Calculated properties

When CoRhNiAl3 [P4mm] (at the lattice parameters of IrRhNiAl3) is calculated with DFT-PBE, the magnetic moment is 0.10 μB/atom.